| formula | symmetry | system | functional | remark | result |
|---|---|---|---|---|---|
| SrGaAlSe4 (100) surface | P4/nbm | film thickness 11.5 Å | LDA | doubtful: it includes the strain energy of another functional's geometry | surface energy σ 0.36 J m⁻² |
| Ta4W3Mo4 (110) surface | C2/m | film thickness 8.9 Å | r2SCAN+SOC | - | work function 4.51 eV |
| Ti2C | Fd-3m | lanthanum-on-titanium substitution, 1 of 32 replaced | HISS | - | DOS near E_F (about ±0.4 eV) 0.343 states/eV per atom |
| SrRh6As4 | P-6m2 | Sb substituting for As (9-fold site), 1 in 12 | HSE03 | - | DOS near E_F (about ±0.4 eV) 0.388 states/eV per atom |
| CdSn5TeS5 | Cm | - | r2SCAN | - | harmonic mean of the directional hole effective masses 0.345 m0 |
| Hf2TiNbN4 | I-4m2 | (100) surface, 8.8 Å film | r2SCAN | - | mean nearest-neighbour distance 2.162 Å; slab thickness d between the centres of the outermost atoms 7.070 Å; shortest interatomic distance 2.106 Å |
| W2SeTe3 | - | neutral tellurium-on-selenium antisite in a sheet, 36-atom supercell | r2SCAN | doubtful | work function 4.46 eV |
| HBiSe2O6 | Cmc21 | - | r2SCAN+D3(BJ) | doubtful: this method may have relaxed the cell to another structure than the given one | average electron effective mass 2.03 m0 |
| AuAgIn | I4mm | - | HISS | - | DOS near E_F (about ±0.2 eV) 0.190 states/eV per atom |
| Cd6Se5Te | Pm | phosphorus-on-selenium substitution (site 3 of 5), 1 of 10 replaced | r2SCAN | - | a 7.510 Å; b 4.366 Å; lattice parameter c 10.81 Å; average nearest-neighbor distance at the 4-coordinate dopant site 2.519 Å; relative variation of the volume per atom -1.237 % |
| SrLa2AlO | P4/mmm | neutral lanthanum self-interstitial, relative to the pure elements, supercell of 30 atoms | r2SCAN+SOC | doubtful: it includes the strain energy of another functional's geometry | E_form 2.94 eV |
| YTi2Co3 (110) surface | P4/mmm | film thickness 4.2 Å | BEEF-vdW | - | DOS near E_F (about ±0.2 eV) 0.994 states/eV per atom |
| La2Pt4AuSn3 | P-4m2 | neutral platinum vacancy defect (site 3 of 3), 30-atom supercell | HISS | - | DOS near E_F (about ±0.4 eV) 0.490 states/eV per atom |
| LuPd2Si2 | I4/mmm | neutral palladium self-interstitial, relative to the pure elements, supercell of 25 atoms | optB88-vdW | doubtful: it includes the strain energy of another functional's geometry | E_form 1.68 eV |
| Li2MnF5 | C2/c | - | PBEsol | - | largest local spin magnetic moment μ_spin 3.144 μB |
| MgSb2F8 | - | atomically thin sheet | PBEsol | - | calculated largest energy gap near the Fermi level 5.287 eV; calculated E_gap (HOMO-LUMO) 5.287 eV |
| In5Bi2Te | Fmm2 | neutral indium vacancy defect (next to 4 In and 1 Te), 32-atom supercell | LDA | - | DOS near E_F (about ±0.4 eV) 0.433 states/eV per atom |
| Hf5Nb3CN7 | Pm | - | HSEsol | - | DOS near E_F (about ±0.4 eV) 0.318 states/eV per atom |
| Ca2HgBr6 | C2/m | neutral Ca vacancy, 27-atom cell | HISS | - | calculated largest energy gap near the Fermi level 2.033 eV; calculated E_gap (HOMO-LUMO) 1.926 eV; net spin magnetisation per cell 2 μB; largest local spin magnetic moment μ_spin 0.433 μB |
| V4MoMn5 (110) surface | P4/mmm | film thickness 4.0 Å | HSE06 | - | calculated electronic band gap 0.00 eV |
| Ni3GeSi (11-20) surface | P-6m2 | film thickness 7.6 Å | PBEsol | - | surface energy σ 1.78 J m⁻² |
| Ni4InSn6 | I-42m | - | optB86b-vdW | - | DOS near E_F (about ±0.4 eV) 0.522 states/eV per atom |
| CoNiCu4 (11-20) surface | P3m1 | film thickness 5.0 Å | PBEsol | - | net spin moment 0.40 μB/atom |
| Au3Ag2In2 | C2/m | - | PBEsol | - | volume 18.1 Å³/atom |
| Pt3Au2 | R-3m | - | PET-OMat-S (machine-learned potential) | - | Voigt–Reuss–Hill shear modulus 37.53 GPa; modulus of elasticity (Hill average) 105.7 GPa; second-order elastic constant C11 274.8 GPa; second-order elastic constant C12 164.3 GPa; second-order elastic constant C13 150.9 GPa; second-order elastic constant C33 260.8 GPa |
| Hf5Si3 | P6_3/mcm | lithium-on-silicon substitution, 1 of 12 replaced | HSE06 | doubtful: it includes the strain energy of another functional's geometry | energy of substitution 3.36 eV |
| SnGeIn4Se8 | R3m | neutral Se vacancy (next to 1 Ge, 2 In and 1 Sn), 28-atom cell, from the pure elements | PET-MAD-S 1.6 (machine-learned potential) | - | E_form 1.07 eV |
| Pd2Au3CuSn6 (10-10) surface | P-3m1 | film thickness 7.2 Å | r2SCAN | - | mean nearest-neighbour distance 2.665 Å; slab thickness d between the centres of the outermost atoms 5.769 Å; shortest interatomic distance 2.619 Å |
| LaCo2Zn5 | - | (010) film, about 7 Å thick (on the ordered crystal's own axes), with Ag for the outermost Zn | PBEsol | doubtful | DOS near E_F (about ±0.2 eV) 0.691 states/eV per atom |
| Mg4AgCu (100) surface | I422 | film thickness 13.0 Å | HISS | - | calculated electronic band gap 0.00 eV |
| Sc5ZrN6 | C2/m | - | PBEsol | - | shortest interatomic distance 2.228 Å |
| BaMg2Au4Zn | R-3m | - | vdW-DF3-opt2 | doubtful: it includes the strain energy of another functional's geometry | ΔH_f -0.54 eV per atom |